crystal & space group & system & theory & calculated energy band gap [eV] \\
\hline
LiFeIr2 & I4/mmm & no spin & DFT (r2SCAN) & 0.00 \\
Bi₃ScS₆ & P2₁/c, monoclinic & - & DD-r2SCANH with spin-orbit coupling & 1.69 \\
Bi₃AsSe₃ & P2₁/m, monoclinic & - & HSEsol & 0.70 \\
ZrCl4 & P2/c & - & hybrid DFT (HSE06) & 4.78 \\